Computed values

Q: What does DFT (PBEsol) give for the band of the bend of GeH bonded to three Si (2 modes per cell) at the reacting site before the step Cl* + H* → HCl(g) (at the two atoms of one dimer (Si-Cl and Ge-H)) on otherwise adsorbate-free Si(001)(2×1) (2.4 nm² cell)?
A: The intensity-weighted average harmonic wavenumber is 535 cm⁻¹.

Task: estimate the r²SCAN+rVV10 result for the band of the bend of OH bonded to Si (mixed with the Si-O stretch of OH bonded to Si; motion of the slab's own bonds; the 2nd highest in wavenumber of 4 such; one mode per cell) at the reacting site before the step O-H* + SiMe3(NMe2) → O-SiMe2(NMe2)* + CH4 on amorphous SiO2 with 4.1 OH/nm² (1.5 nm² cell) (remark: such values missed their lab check in r2SCAN+rVV10; one small patch, and a learned potential made the glass).
Answer: harmonic wavenumber 1063 cm⁻¹

Q: What does r²SCAN+rVV10 give for a loss peak (mostly the twist of NH2 bonded to two Si) in the infrared difference spectrum (after less before, reacting groups only, field normal to the surface, 20 cm-1 line width) of the step N-MoF5* + N2H4 → N-MoF4(NHNH2)* + HF (earlier: MoF6 binds at N-H and loses F as HF; one surface proton had also moved) on β-Si3N4(0001) covered with NH2 (6.0 nm⁻²) and NH (6.0 nm⁻²) (1.5 nm² cell) (remark: such values missed their lab check in r2SCAN+rVV10; the product may have lower forms)?
A: The harmonic wavenumber is 1152 cm⁻¹.

Task: estimate the PBEsol at r²SCAN's lattice result for the hydrogen-carbon pair (H_i–C_O) in monoclinic hafnia (P2_1/c) (charge +3, at a 3-fold site of O, C1 symmetry, local vibrational mode: the 3rd highest of 5, a bend or wag of H across its bond to C).
Answer: harmonic wavenumber 1103 cm⁻¹

Q: What does r²SCAN+rVV10 give for the band of the bend of OH bonded to two Al (the higher in wavenumber of 2 such; one mode per cell) at the reacting site before the step O-H* + SiH3(NSi2H6) → O-SiH3* + disilazane on α-Al2O3(0001) (hydroxylated, bridging OH: 15.3 nm⁻²) (1.4 nm² cell) (remark: such values missed their lab check in r2SCAN+rVV10)?
A: The harmonic wavenumber is 924 cm⁻¹ and the harmonic band position after H → D exchange is 699 cm⁻¹.

Task: estimate the r2SCAN meta-GGA result for the nitrogen-hydrogen pair (N_i–H_i) in 4H-silicon carbide (P6_3mc) (4H polytype, charge 0, Cs symmetry, local vibrational mode: the 5th highest of 8).
Answer: harmonic wavenumber 1052 cm⁻¹, ω_harm (defect H → D) 993 cm⁻¹ and ν̃_harm (¹⁴N → ¹⁵N at the defect's N) 1028 cm⁻¹

Q: What does ωB97X-D3(BJ) give for gaseous SeO2 (name: selenium dioxide)?
A: The ω_1 (harmonic, 3 modes in ascending order) is 391 cm⁻¹, the ω_2 (harmonic, 3 modes in ascending order) is 1044 cm⁻¹ and the ω_3 (harmonic, 3 modes in ascending order) is 1081 cm⁻¹.

Task: estimate the ωB97X-D3(BJ) result for gaseous AsO2Br⁺ (doublet, cation of: bromodioxoarsenic).
Answer: ω_1 (harmonic, 6 modes in ascending order) 150 cm⁻¹, ω_2 (harmonic, 6 modes in ascending order) 195 cm⁻¹, ω_3 (harmonic, 6 modes in ascending order) 219 cm⁻¹, ω_4 (harmonic, 6 modes in ascending order) 374 cm⁻¹, ω_5 (harmonic, 6 modes in ascending order) 772 cm⁻¹ and ω_6 (harmonic, 6 modes in ascending order) 1108 cm⁻¹

Q: What does ωB97X-D3(BJ) give for gaseous TeOF⁻ (singlet, anion of: fluorooxotellurium)?
A: The ω_1 (harmonic, 3 modes in ascending order) is 215 cm⁻¹, the ω_2 (harmonic, 3 modes in ascending order) is 491 cm⁻¹ and the ω_3 (harmonic, 3 modes in ascending order) is 799 cm⁻¹.

Task: estimate the r²SCAN+rVV10 result for the band of the symmetric N-H stretch of weakly hydrogen-bonded NH2 bonded to Al (2 modes per cell) at the reacting site before the step N-H* + SiMe3(NMe2) → N-SiMe3* + HNMe2 on NH2/H-terminated AlN(10-10) (one NH2 on each surface Al, one H on each surface N) (0.9 nm² cell).
Answer: intensity-weighted average harmonic wavenumber 3445 cm⁻¹ and harmonic band position after H → D exchange 2497 cm⁻¹